Formula & Symmetry & System & Functional & Remark & Result \\
\hline
the gas-phase silylation GeH4 + SiH4 → GeH3SiH3 + H2 & - & - & transition-state theory with Eckart tunneling on PBE0-D3(BJ)//ωB97X-D3(BJ) & not checked against measurements & log10 of the rate constant in cm³ molecule⁻¹ s⁻¹ (100 °C, high-pressure limit) -47.7; log10 of the rate constant in cm³ molecule⁻¹ s⁻¹ (200 °C, high-pressure limit) -40.3; log10 of the rate constant in cm³ molecule⁻¹ s⁻¹ (300 °C, high-pressure limit) -35.3; log10 of the rate constant in cm³ molecule⁻¹ s⁻¹ (400 °C, high-pressure limit) -31.6 \\
amorphous In-Ga-Zn-O (In:Ga:Zn = 2:2:1) & - & In atom (bonded to 6 O; 2.67 Å from the defect) at interstitial H (charge -1; as a hydroxyl; nearest metals Ga at 2.6 Å, In at 2.6 Å, Ga at 2.6 Å, In at 2.7 Å and Ga at 3.1 Å) & r²SCAN & such values missed their lab check, which had only other elements; a learned potential made the glass; it may ionize in a larger cell; metals trap two of the electrons, and in HSE06 such forms are almost never as stable as charge +1 & quadrupole coupling C_Q of ¹¹⁵In -152 MHz; field-gradient asymmetry η 0.87 \\
one Sb atom on free-standing monolayer h-BN with a six-atom hole (one ring) whose 6 rim atoms each carry one H & - & where it lands, in a periodic sheet of 72 atoms & HSE06+rVV10 on r2SCAN+rVV10 geometries & - & highest filled level relative to the vacuum (on the atom's side) -6.10 eV; lowest empty level relative to the vacuum (on the atom's side) -3.10 eV \\
gaseous Ga(NHMe)⁺ & - & doublet, cation of: (methylamido)gallium & ωB97X-D3(BJ) & - & Hirshfeld charge on the Ga atom 0.65 e; Hirshfeld charge on the methylamido ligand 0.35 e; Hirshfeld spin population on the Ga atom 0.03; Hirshfeld spin population on the methylamido ligand 0.97 \\
gaseous RuOF & - & name: fluorooxoruthenium & ωB97M-V without VV10//ωB97X-D3(BJ) & not checked against measurements; a ground state's spin is unsure & mean static electronic polarizability 5.83 Å³ \\
the gas-phase reaction GeMe3(OSiH3) → GeMe3 + OSiH3 & - & - & a collision-limit estimate on CCSD(T)//PBE0-D3(BJ) & not checked against measurements & log10 of an upper bound on the high-pressure rate constant in s⁻¹ (200 °C) -34.3; log10 of an upper bound on the high-pressure rate constant in s⁻¹ (300 °C) -25.1; log10 of an upper bound on the high-pressure rate constant in s⁻¹ (400 °C) -18.6 \\
acetic acid adsorbed on bare Ge(100), with buckled dimers (p(2×2)) & - & undissociated, 0.78 molecules/nm² & RPBE-D3//r2SCAN+rVV10 & the same calculation in r2SCAN+rVV10 missed its lab check & adsorption energy (negative if bound) -0.58 eV \\
CH3NH2* → CH3* + NH2* step on the Si-terminated IrSi(011) surface, indexed with b < a < c & - & - & harmonic transition-state theory on r2SCAN+rVV10//rev-vdW-DF2 & the same calculation in rev-vdW-DF2 missed its lab check on barriers & log10 of the forward rate constant in s⁻¹ (200 °C) -6.7; log10 of the forward rate constant in s⁻¹ (300 °C) -3.2; log10 of the forward rate constant in s⁻¹ (400 °C) -0.7; log10 of the backward rate constant in s⁻¹ (300 °C, per site at unit coverages) -12.0; log10 of the reaction probability per collision from the gas (300 °C) -4.7 \\
adsorbed HfCl4 on bare amorphous HfO2 & - & coverage 0.84 per nm², reacted: split into HfCl3 (on Hf and O) and Cl (on Hf), 1 Hf-Cl bond opened & ωB97M-V//r2SCAN+rVV10 & not checked against measurements; one small patch, and a learned potential made the glass; other products may be lower & reactive adsorption energy from the gas (negative if exothermic) -4.16 eV \\
two-atom system of uncharged Be and Ag in free space & - & lowest-energy state found, with respect to the isolated atoms & scalar-relativistic LDA & not checked against measurements & interaction energy (0.125 Å apart) 8634.0 eV; interaction energy (0.15 Å apart) 6264.3 eV; interaction energy (0.2 Å apart) 3704.2 eV; interaction energy (0.25 Å apart) 2380.4 eV; interaction energy (0.3 Å apart) 1577.1 eV; interaction energy (0.35 Å apart) 1074.5 eV \\
gas-phase dissociation Mo(NtBu)2(OH)⁻ → Mo(NtBu)(OH)⁻ + NtBu & - & - & ωB97M-V//ωB97X-D3(BJ) & not checked against measurements & dissociation energy at 0 K 4.81 eV \\
MoF5 adsorbed on Mo(110) & - & - & detailed balance with unit sticking on RPBE//rev-vdW-DF2 & the same calculation in rev-vdW-DF2 missed its lab check on binding energies; some starts fell apart, so it may be short-lived & log10 of the desorption rate constant in s⁻¹ (200 °C) -8.6; log10 of the desorption rate constant in s⁻¹ (300 °C) -3.9; log10 of the desorption rate constant in s⁻¹ (400 °C) -0.6 \\
the (10-15)[1-210] symmetric tilt grain boundary in hcp Os & - & - & r²SCAN & not checked against measurements & work of separation to the crystal's plain, relaxed faces 5.20 J/m²; work of cleaving the perfect crystal on the boundary's planes 7.47 J/m² \\
β-silicon nitride & - & defect pair of a germanium-for-silicon substitution and a silicon-site vacancy, lowest-energy configuration for each charge state & HSE06 & the supercell may bias an open shell's anisotropy; not checked against measurements & lowest principal value of the elastic dipole (positive if it expands the crystal) (charge -1, Fermi level at the valence band top) -5.7 eV; middle principal value of the elastic dipole (positive if it expands the crystal) (charge -1, Fermi level at the valence band top) 7.1 eV; highest principal value of the elastic dipole (positive if it expands the crystal) (charge -1, Fermi level at the valence band top) 10.1 eV \\
gas-phase dissociative electron attachment e⁻ + Si(OH)3(OEt) → Si(OH)3 + OEt⁻ & - & - & r2SCAN-D4//ωB97X-D3(BJ) & not checked against measurements & thermochemical threshold energy at 0 K 3.43 eV \\
gas-phase reaction MoOCl4 + cyclo[OSiH2OSiH2OSiH2OSiH2] → MoO(OSiH2OSiH2OSiH2OSiH2Cl)Cl3 & - & second reactant: a molecular model of a siloxane ring of four Si; surface modeled: silica & ωB97M-V//ωB97X-D3(BJ) & not checked against measurements; the new group bends back onto the metal, which a surface may not allow & reaction enthalpy at 298 K -42.4 kJ/mol; Gibbs energy of reaction at 100 °C and 1 bar 28.7 kJ/mol; Gibbs energy of reaction at 200 °C and 1 bar 47.6 kJ/mol; Gibbs energy of reaction at 300 °C and 1 bar 66.2 kJ/mol; Gibbs energy of reaction at 400 °C and 1 bar 84.6 kJ/mol \\
silicon nitride wet-etch step in which aqueous HF with H3PO4 breaks the Si-N bond of the model cluster Si(NHSiH3)3-NH2 & - & 3 extra explicit H2O, [preassociated etchant] = 1 M, associative mechanism & B3LYP-D4/C-PCM & this method missed its lab check; ωB97M-V's Si-N barriers are far below those from measured etch rates & Gibbs energy rise at 25 °C (between the two points that set ωB97M-V's barrier) 71.2 kJ/mol \\
4H-silicon carbide & - & defect pair of a fluorine-for-carbon substitution and a silicon-site vacancy, on a hexagonal Si lattice site and a quasi-cubic C lattice site, total spin moment 1 μB in the +2 charge state and 2 μB in the +1 charge state & HSE06 & may be a broken-symmetry spin state; such values missed their lab check & relaxation energy (charge +2, from the geometry of charge +1) 0.27 eV; Huang Rhys factor (charge +2, from the geometry of charge +1) 4.2; effective phonon energy (charge +2, along the +2/+1 configuration coordinate) 53 meV; relaxation energy (charge +1, from the geometry of charge +2) 0.27 eV; Huang Rhys factor (charge +1, from the geometry of charge +2) 4.3; effective phonon energy (charge +1, along the +2/+1 configuration coordinate) 53 meV \\
wurtzite Ga0.75Sc0.25N with In on 4.17% of the cation sites & - & stress-free, one quasi-random Ga34Sc12In2N48 cell & r2SCAN+rVV10 & - & mean Born effective charge of Ga (perpendicular to c) 2.70 e; mean Born effective charge of Ga (along c) 2.79 e; mean Born effective charge of Sc (perpendicular to c) 3.02 e; mean Born effective charge of Sc (along c) 3.30 e; mean Born effective charge of In (perpendicular to c) 2.77 e; mean Born effective charge of In (along c) 2.95 e \\
gas-phase ion-pair formation e⁻ + GaMe(OiPr) → Ga(OiPr)⁺ + CH3⁻ + e⁻ & - & - & r2SCAN-D4//ωB97X-D3(BJ) & not checked against measurements & thermochemical threshold energy at 0 K 9.65 eV \\
clean (110)-oriented RuAl surface & - & F atom (bonded to Si) of intact adsorbed SiF4, adsorption density 1.00 nm⁻² & RPBE ΔSCF on r2SCAN+rVV10 geometries & its lab check passed, but had no case like this; partly dissociated, with a bond stretched by over 18%; at best metastable, as a reacted form is lower & core-level F 1s binding energy (from the Fermi level, calibrated to one measured line) 685.49 eV \\
amorphous In-Ga-Zn-O (In:Ga:Zn = 1:3:2) & - & O atom (neighbours Ga at 1.83 Å (which has 4 O), Zn at 1.91 Å (4 O), In at 2.16 Å (5 O); 2.75 Å from the defect) at an O vacancy holding two H (charge +1; as two H on metals; the missing O was bonded to 1 In, 1 Ga and 2 Zn; nearest metals Ga at 1.7 Å, Zn at 1.9 Å, Zn at 2.3 Å, In at 2.8 Å and Zn at 3.5 Å) & HSE06 on r2SCAN geometries & a learned potential made the glass; this form is never the stable one in HSE06 & isotropic ¹⁷O hyperfine coupling -7.0 MHz; principal ¹⁷O hyperfine value (smallest in size) -3.4 MHz; principal ¹⁷O hyperfine value (middle in size) -3.5 MHz; principal ¹⁷O hyperfine value (largest in size) -14.2 MHz \\
reaction SbOBr3(g) + e⁻ → SbOBr2⁺(g, rearranged) + Br⁻(g) + e⁻ & - & - & PBE0-D3(BJ)//ωB97X-D3(BJ) & not checked against measurements & thermochemical threshold energy at 0 K 7.68 eV \\
clean Si(001)-2×1, strained by −3.0% in its plane & - & reaction Sb (adatom) + Si (top layer) → Sb (top layer) + Si (adatom) (incorporation of an adatom), simulation cell of area 2.22 nm² & RPBE//r2SCAN+rVV10 & not checked against measurements & incorporation energy (negative if favourable) -0.25 eV \\
amorphous In-Ga-Zn-O (In:Ga:Zn = 1:3:6) & - & Ga atom (bonded to 4 O at 1.84 to 1.87 Å), pristine, quenched model 4 & r2SCAN with semicore states & such values missed their lab check; a learned potential made the glass & quadrupole coupling C_Q of ⁷¹Ga -10.2 MHz \\
single Cu atom on freestanding pristine monolayer 1T-TiS2 & - & - & RPBE on r2SCAN+rVV10 geometries & not checked against measurements & barrier to pass through the sheet from where it lands 2.01 eV \\
CoSi2 & Fm-3m & (100) surface, fluorite-type structure, 15.9 Å slab, relaxed in the 1×1 cell, cut between atomic planes 1.33 Å apart, with Co outermost on one side and Si on the other, on the side cut with Si outermost, for the Co atom 1.29 Å below the outermost atom & r²SCAN & r2SCAN probably overstates the clean faces' magnetism & outward displacement from the bulk site 0.01 Å; lateral displacement from the bulk site 0.00 Å; Bader charge -1.19 e; shortest Co-Si distance 2.278 Å; atomic magnetic moment 0.00 μB \\
MoS2 & P63/mmc & 2H polytype, in tension along [2-1-10], other stresses relaxed & optB88-vdW & not checked against measurements; the structure may change to another form before the highest stress & engineering tensile strain at the peak stress 22.5 % \\
the reaction SiCl3F* → SiCl3* + F* on Si-terminated C54-TiSi2(111) & - & - & optB88-vdW//rev-vdW-DF2 & not checked against measurements & reaction energy (each species adsorbed separately) -0.32 eV \\
W on an inner site of N in free-standing monolayer WSi2N4 & - & - & rev-vdW-DF2 & not checked against measurements & formation energy when neutral (from bcc W and N2 gas) 8.12 eV \\
the gas-phase ion-pair formation e⁻ + GaMe2(NH3) → GaMe(NH3)⁺ + CH3⁻ + e⁻ & - & - & B2GP-PLYP-D3(BJ)//ωB97X-D3(BJ) & not checked against measurements & thermochemical threshold energy at 0 K 8.26 eV \\
fcc rhodium (111) junction with a 2-atomic-plane hcp ruthenium (0001) liner & - & in bottom-up order, at most 0.4% strain, no twist between close-packed rows, electrodes mutually aligned & PBEsol + Landauer transport & the same calculation in r2SCAN missed its lab check on sharp joins of pure metals; an idealized interface & specific resistance 0.344 fΩ m²; mean electron reflection probability 43.2 %; Landauer conductance per area 1.253 ×10¹⁵ S/m² \\